First-principles data

V<sub>3</sub>Hf<sub>4</sub>Ga (Pmmm, no. 47) was studied in r²SCAN (remark: doubtful), where its frequency of the lowest Γ-point optical mode (negative values denote imaginary frequencies) equals 47.03 1/cm.

Within PBEsol, PdSi<sub>2</sub> (Pnnm, no. 58) is found to have a frequency of the lowest Γ-point optical mode (negative values denote imaginary frequencies) of 58.25 1/cm.

Ti<sub>4</sub>Si<sub>2</sub>CN (P-3m1, no. 164) was studied in MACE-MPA-0 (machine-learned potential), where its frequency of the lowest Γ-point optical mode (negative values denote imaginary frequencies) equals 111.8 1/cm.

Co3Rh5 (P4/mmm) was studied in MACE-MPA-0 (machine-learned potential), where its frequency of the lowest Γ-point optical mode (negative values denote imaginary frequencies) equals 77.32 1/cm.